DFT results

C15 LuAl2, at the lattice parameters of ScAl2 by r2SCAN → DOS within ~0.2 eV of E_F 0.564 states/eV per atom